[DFT-r2SCAN] Ti2NbMo in F-43m: volume = 17 Å3/atom
[r2SCAN+rVV10] orthorhombic CuYCaTeSe2 in Cmcm: volume = 25 Å3/atom
[r2SCAN+rVV10] orthorhombic strontium hafnium telluride Sr2HfTe4 in Pbam: volume = 35 Å3/atom
[DFT-r2SCAN] GdPd2Cd in P63/mmc: volume = 20 Å3/atom
[r2SCAN+rVV10] trigonal Sc2PBrCl in P3m1: volume = 22 Å3/atom
[DFT-r2SCAN] hexagonal zirconium vanadium phosphide Zr2V12P7 in P-6: volume = 13 Å3/atom
[DFT-r2SCAN] monoclinic iridium platinum germanide Ir2PtGe4 in C2/m: volume = 18 Å3/atom
[DFT-r2SCAN] tetragonal intermetallic Ti5Mn4Co in P4/mmm: volume = 13 Å3/atom